{"formula": "SnSi2", "sg": "I-4m2", "xc": "DFT (PBE)", "computed band gap [eV]": 0.28}
{"formula": "In3AlAs4", "sg": "Amm2", "xc": "DFT-LDA", "remark": "doubtful: the gap is so narrow that the bands may be crossed or inverted", "computed band gap [eV]": 0.10}